First-principles data

A Si_C-Ti_Si pair in 4H-carborundum (4H polytype, charge +3, spin 1/2, on the quasi-cubic site of C and the quasi-cubic site of Si, about Cs symmetry, nucleus: C with 4 Si at 1.87 to 1.90 Å, 3.74 Å from the atom with the most spin, mean of 2 alike) was studied in hybrid DFT (HSE06) (remark: the ground state is unsure), where its isotropic HFCC for ¹³C equals 3.29 MHz, its ¹³C anisotropic hyperfine parameter b (A∥ = a + 2b) equals 1.52 MHz, its ∫(ρ↑ − ρ↓) dV over the atom's Voronoi cell equals 0.011 electrons, its s-orbital spin population in the atom's PAW sphere equals 0.001 electrons and its l = 1 component of the spin population in the atom's PAW sphere equals 0.006 electrons. Within r2SCAN on HSE06 geometries, As on C's site next to N on C's site in C (Fd-3m) (charge +1, spin 1/2, about Cs symmetry, nucleus: C with 4 C at 1.53 to 1.55 Å, 2.33 Å from the atom with the most spin, mean of 2 alike) (remark: in a test radical the isotropic part was over 25% off the all-electron value) is found to have an isotropic HFCC for ¹³C of 42.6 MHz and a ¹³C anisotropic hyperfine parameter b (A∥ = a + 2b) of 3.87 MHz.